At the transition-state theory on r2SCAN+rVV10 level, the reaction O-[C3H9Si]* + RuCp2 → O-Ru(C5H5)* + [C3H9Si]C5H5 (RuCp2 = bis(cyclopentadienyl)ruthenium) at a full inhibitor layer of (dimethylamino)trimethylsilane (bound by SiMe3(NMe2) + H* → SiC3H9* + C2H7N; 2.8 per nm²), less one molecule per cell, on a-SiO₂ (4.1 OH/nm²) (1.45 nm² slab cell, gas phase at 10 Pa) (remark: not checked against measurements; a higher saddle may lie on the way; an unconfirmed saddle; one patch of a glass that a learned potential made; the slab has a lower form; with estimated vibrations) shows a log10 of the net rate per site in s⁻¹ at 150 °C, ignoring competing reactions of -39.9, a log10 of the net rate per site in s⁻¹ at 250 °C, ignoring competing reactions of -32.5 and a log10 of the net rate per site in s⁻¹ at 350 °C, ignoring competing reactions of -27.4. According to transition-state theory on HSE06-D3(BJ)//r2SCAN+rVV10, the reaction Mo(CO)6 → Mo(CO)5* + CO at a full inhibitor layer of methanesulfonic acid (bound by MeSO3H + NH2* → CH3SO3* + NH3; 3.4 per nm²), less one molecule per cell, on amorphous Si₃N₄ surface with 4.3 NH₂ nm⁻² and 4.3 NH nm⁻² (1.16 nm² slab cell, gas phase at 10 Pa) (remark: not checked against measurements; its edge-sharing tetrahedra may be unusually reactive; one patch of a glass that a learned potential made; the slab has a lower form; with estimated vibrations) has a log10 of the net rate per site in s⁻¹ at 150 °C, ignoring competing reactions of -10.6, a log10 of the net rate per site in s⁻¹ at 250 °C, ignoring competing reactions of -8.7 and a log10 of the net rate per site in s⁻¹ at 350 °C, ignoring competing reactions of -7.4. At the transition-state theory on r2SCAN+rVV10 level, the reaction Hf(OtBu)4 → C16H35HfO4* + H* (by C-H scission; Hf(OtBu)4 = tetrakis(tert-butoxo)hafnium) at a full inhibitor layer of trimethoxy(propyl)silane (bound by Si(nPr)(OMe)3 → SiC5H13O2* + CH2O* + ½ H2; 2.0 per nm²), less one molecule per cell, on clean W(110) surface (1.48 nm² slab cell, gas phase at 10 Pa) (remark: not checked against measurements; assumes that the H is carried off; the reference layer relaxed to a lower form; with estimated vibrations) shows a log10 of the net rate per site in s⁻¹ at 150 °C, ignoring competing reactions of 1.7, a log10 of the net rate per site in s⁻¹ at 250 °C, ignoring competing reactions of -0.1 and a log10 of the net rate per site in s⁻¹ at 350 °C, ignoring competing reactions of -1.2. At the transition-state theory on r2SCAN+rVV10 level, the reaction C2H5O* + H2 → C2H6O + H* at a full inhibitor layer of iodoethane (bound by EtI + H* → C2H5* + HI; 4.5 per nm²) on a-Al₂O₃ (7.2 OH/nm²) (1.11 nm² slab cell, gas phase at 10 Pa) (remark: this method missed its lab check on layers' densities and losses; a lower path may exist; one patch of a glass that a learned potential made; the slab has a lower form) shows a log10 of the net rate per site in s⁻¹ at 150 °C, ignoring competing reactions of -18.9, a log10 of the net rate per site in s⁻¹ at 250 °C, ignoring competing reactions of -14.1, a log10 of the net rate per site in s⁻¹ at 350 °C, ignoring competing reactions of -11.3 and a log10 of the net rate per site in s⁻¹ at 450 °C, ignoring competing reactions of -9.4. According to transition-state theory on optB88-vdW//r2SCAN+rVV10, the reaction Ru(EtCp)2 → C14H17Ru* + H* (by C-H scission, with the H going to the surface's O; Ru(EtCp)2 = bis(ethylcyclopentadienyl)ruthenium) on Ru(0001)-(2×2)-O (0.25 ML, hcp sites) (1.01 nm² slab cell, gas phase at 10 Pa) (remark: r2SCAN+rVV10 missed its lab check on sticking probabilities; a higher saddle may lie on the way; crowded by its periodic images; the product can fall back, so it assumes a further step that takes 1 s; the saddle covers only part of the step; with estimated vibrations) has a log10 of the net rate per site in s⁻¹ at 150 °C, ignoring competing reactions of -0.7, a log10 of the net rate per site in s⁻¹ at 250 °C, ignoring competing reactions of -1.5, a log10 of the net rate per site in s⁻¹ at 350 °C, ignoring competing reactions of -3.4 and a log10 of the net rate per site in s⁻¹ at 450 °C, ignoring competing reactions of -4.8. At the transition-state theory on HSE06-D3(BJ)//r2SCAN+rVV10 level, the reaction O-H* + HfCl4 → O-HfCl3* + HCl at a full inhibitor layer of methanesulfonic acid (bound by MeSO3H + OH* → CH3SO3* + H2O; 4.2 per nm²), less one molecule per cell, on amorphous HfO2 with 6.7 OH per nm² (1.19 nm² cell, gas at 10 Pa) (remark: not checked against measurements; one patch of a glass that a learned potential made; the reference layer relaxed to a lower form; with estimated vibrations) shows a log10 of the net rate per site in s⁻¹ at 150 °C, ignoring competing reactions of 3.5, a log10 of the net rate per site in s⁻¹ at 250 °C, ignoring competing reactions of 3.9 and a log10 of the net rate per site in s⁻¹ at 350 °C, ignoring competing reactions of 3.5.